Simulation summary

Mn2AlGe (I4mm) (+2% [110] uniaxial strain) was studied in r2SCAN+rVV10, where its avg. Fermi velocity vF equals 2.061 10⁵ m/s, its total energy per atom referenced to zero strain equals 4.263 meV atom⁻¹ and its stress along the uniaxial loading direction (positive for tension) equals 5.182 GPa.

Pt2SOTe2 (Cm) was studied in optPBE-vdW, where its calculated E_gap equals 0.00 eV.